Ba2ZrTiO6 in No. 25, +1.5% [001]/[100] shear strain by DFT (PBE) (remark: doubtful: the cells may differ in a second way, such as a distortion that only some of them made, so their differences needn't come from the stated change) -> average nearest-neighbor distance 2.139 Å, minimum first-shell distance around Ba 2.841 Å, distance from barium to the furthest atom in its first coordination sphere 3.113 Å
Fe in I4/mmm, -3.6% biaxial strain in the (110) plane, other dimensions held by DFT (PBE) -> average nearest-neighbor distance 2.376 Å, minimum first-shell distance around Fe 2.376 Å, distance from iron to the furthest atom in its first coordination sphere 2.464 Å
Ti2Ru3RhAl2 in No. 123, (001) plane strained biaxially by +2%, remaining dimensions unchanged by r2SCAN meta-GGA -> average nearest-neighbor distance 2.620 Å, minimum first-shell distance around Al 2.607 Å, distance from aluminum to the furthest atom in its first coordination sphere 3.106 Å
Zr2WSnSe8, sheet by DFT (PBEsol) -> average nearest-neighbor distance 2.592 Å, thickness between the outermost atoms 3.282 Å, lattice parameter a 6.350 Å, unit-cell edge length b 7.597 Å, mean distance between the tin site and the 6 closest atoms 2.777 Å
Sr2RuNbO6 in No. 123, (001) plane strained biaxially by +3%, remaining dimensions unchanged by DFT (PBE) -> average nearest-neighbor distance 2.171 Å, minimum first-shell distance around Ru 2.037 Å, distance from ruthenium to the furthest atom in its first coordination sphere 2.077 Å
TaS2, sheet, +0.8% biaxial strain in its plane by DFT-LDA -> average nearest-neighbor distance 2.452 Å, thickness between the outermost atoms 3.037 Å, minimum first-shell distance around Ta 2.452 Å, distance from tantalum to the furthest atom in its first coordination sphere 2.452 Å
Ga5AlAs6 in No. 8, uniaxially strained by +1.6% along [001], zero transverse strain by DFT (PBEsol) -> average nearest-neighbor distance 2.470 Å, minimum first-shell distance around As 2.467 Å, distance from arsenic to the furthest atom in its first coordination sphere 2.488 Å
SrBaZr2O6 in P4/mmm, +2.25% shear strain between [001] and [100] by DFT (PBEsol) -> average nearest-neighbor distance 2.239 Å, minimum first-shell distance around Sr 2.853 Å, distance from strontium to the furthest atom in its first coordination sphere 2.953 Å
HfZrVTe6 in P3m1, +4.5% uniaxial strain along [1-100], other dimensions held by PBE+D3(BJ) -> average nearest-neighbor distance 2.823 Å, minimum first-shell distance around Hf 2.863 Å, distance from hafnium to the furthest atom in its first coordination sphere 2.894 Å
Cd3ZnSe4 in Pm, +2.4% uniaxial strain along [100], other dimensions held by r2SCAN meta-GGA -> average nearest-neighbor distance 2.578 Å, minimum first-shell distance around Zn 2.485 Å, distance from zinc to the furthest atom in its first coordination sphere 2.533 Å
tetragonal WSi2 in I4/mmm, -1.5% biaxial strain in the (100) plane, other dimensions held by DFT (PBEsol) -> average nearest-neighbor distance 2.560 Å, minimum first-shell distance around W 2.571 Å, distance from tungsten to the furthest atom in its first coordination sphere 2.585 Å
HfSnS4 in No. 12, uniaxially strained by -3.6% along [001], zero transverse strain by PBE+D3(BJ) -> average nearest-neighbor distance 2.543 Å, minimum first-shell distance around Hf 2.534 Å, distance from hafnium to the furthest atom in its first coordination sphere 2.550 Å
YGaTl in No. 189, in the unit cell of YGaSn by DFT (PBEsol) -> average nearest-neighbor distance 2.836 Å, mean distance between the thallium site and the 4 closest atoms 2.833 Å
Sc3Al2N5 in No. 12, (100) plane strained biaxially by +3%, remaining dimensions unchanged by r2SCAN meta-GGA -> average nearest-neighbor distance 2.102 Å, minimum first-shell distance around N 2.057 Å, distance from nitrogen to the furthest atom in its first coordination sphere 2.367 Å
CdCrF4 in No. 140, +1.5% [110]/[001] shear strain by DFT (PBE) -> average nearest-neighbor distance 2.048 Å, minimum first-shell distance around Cr 1.977 Å, distance from chromium to the furthest atom in its first coordination sphere 1.991 Å
Bi2Te2Se, sheet, biaxial in-plane strain ε = +0.8% by DFT (PBEsol) -> average nearest-neighbor distance 3.044 Å, thickness between the outermost atoms 7.143 Å, minimum first-shell distance around Te 3.035 Å, distance from tellurium to the furthest atom in its first coordination sphere 3.035 Å